| Formula | Symmetry | System | Theory | Theoretical electronic band gap [eV] |
|---|---|---|---|---|
| ScAlN2 | P3m1 | - | GW (G0W0 from PBE) | 4.51 |
| Ti2SiGe | Pmmm | - | optB88-vdW | 0.00 |
| hafnium platinum sulfide (HfPtS₄) | No. 10 | +1% isotropic strain within the (100) plane | PBE0@PBE | 1.78 |
| ordered In₀.₅Al₀.₅Sb | No. 115 | - | GW (G0W0 from PBE) | 0.87 |